Computed values

* Hf4 S1 Se11 Zr2, freestanding sheet: PBEsol formation energy -1.34 eV/atom